First-principles data

formula, case, theory, A_iso(¹³C) [MHz], anisotropic ¹³C HFC A_aniso (A∥ = A_iso + 2A_aniso) [MHz], Voronoi spin population of the atom [electrons]
4H-silicon carbide, "vacancy-oxygen pair (V_C–O_C), 4H polytype, charge +1, spin 1/2, on the hexagonal site of C and the quasi-cubic site of C, about Cs symmetry, nucleus: C with 4 Si at 1.87 to 2.03 Å, 3.42 Å from the atom with the most spin, mean of 2 alike", DD-PBE0 on HSE06 geometries, 33.8, 5.09, 0.052